Simulation summary

[rev-vdW-DF2] GeAs2CS5 in P3m1, #156: atomic volume = 18.2 Å^3/atom
[PBE] ordered Sn0.2Si0.3Ge0.5 in Imm2, #44, under biaxial strain of +1% in the (001) plane: unit cell dimension a = 4.166 Å, b-axis lattice constant = 20.89 Å, unit-cell parameter c = 5.775 Å, ρ = 4.525 g/cm³, ⟨dNN⟩ = 2.475 Å, shortest bond length from Ge to its first coordination sphere = 2.425 Å
[PBEsol] ordered Si0.5Ge0.5 in P3m1, #156: Debye temperature (elastic) = 447.5 K
[PET-OMat-S (machine-learned potential)] PdNi3Si4 in Pm, #6, +2% uniaxial strain parallel to [001]: atomic volume = 12.9 Å^3/atom
[r2SCAN] Nb3WO8 in Cmmm, #65, under 6 GPa pressure: largest W–ligand distance in the first coordination shell = 2.022 Å, change in cell volume = -2.180 %
[PBE] CrMnTe2 in P4/mmm: net magnetic moment μ = 2.16 μB/atom
[PBEsol] LiAg2 in P-3m1, #164: elastic constant C13 = 34.40 GPa, elastic constant C33 = 114.1 GPa, elastic constant C44 = 17.63 GPa, Poisson's ratio (Voigt–Reuss–Hill average) = 0.340, longitudinal sound speed in the polycrystalline material = 3.756 km s⁻¹, polycrystalline transverse sound velocity = 1.850 km s⁻¹
[GLLB-SC] ordered Hf0.75Zr0.25O2 in Amm2, #38, +2% uniaxial strain parallel to [001]: theoretical band-gap energy = 7.71 eV
[r2SCAN+D3(BJ)] Mg2Cd3HgTe6 in Cm, #8: theoretical band-gap energy = 1.22 eV
[r2SCAN] Na2HgI4 in I-4, #82, under biaxial strain of +2% in the (001) plane: theoretical direct band gap = 2.628 eV
[PBE] CdZn2Te3 in I-4m2: atomic volume = 31.7 Å^3/atom
[HSE06] In2Ga2As3P in P3m1, #156: theoretical direct band gap = 0.916 eV
[PBE] Fe3Co4Mn5 in Pmmm, #47 (remark: doubtful): ρ = 8.621 g/cm³, ⟨dNN⟩ = 2.478 Å, unit cell dimension a = 3.525 Å, b-axis lattice constant = 3.526 Å, unit-cell parameter c = 10.50 Å, average nearest-neighbor distance at the 12-coordinate Mn site = 2.488 Å
[PBE] RbMg2AsSe in I-4m2, #119, keeping the RbCd2AsSe lattice: me* = 0.13 mₑ
[SCAN] CrMnV2O8 in C2/m (remark: doubtful: it includes the strain energy of another functional's geometry): ΔHf = -2.47 eV atom⁻¹
[PBEsol] B2 potassium bromide: ρ = 3.254 g/cm³, unit cell dimension a = 3.931 Å; vs measured: KBr (cubic, Fm-3m): density = 2.75 g/cm³ (specific gravity)